Calculated properties

| Compound | Symmetry | Case | Method | CBM depth below vacuum [eV] |
|---|---|---|---|---|
| GaAl3AsSb3 | P3m1 | (11-20) surface, 10.7 Å film | LDA | 4.19 |
| PbSnO3 | R-3c | (11-20) surface, 5.8 Å film | HISS | 1.34 |
| scheelite LuNbO4 | I41/a | (001) surface, 8.1 Å film | GGA-PBEsol | 3.75 |
| ordered Mg0.4Cd0.2Zn0.4Se | Imm2 | (100) facet, d_slab = 4.1 Å | HSE | 3.13 |
| UAg2Tl2Se4 | C2/m | (010) facet, d_slab = 6.3 Å | BEEF-vdW | 4.78 |
| SrZn2F6 | C2/m | (010) surface, 4.0 Å film | N12 | 2.90 |
| InTeS | P21/c | (001) facet, d_slab = 13.2 Å | GGA-PBEsol | 4.86 |
| ordered Cd0.5Hg0.5Se | Cm | (010) facet, d_slab = 6.5 Å | r²SCAN | 4.31 |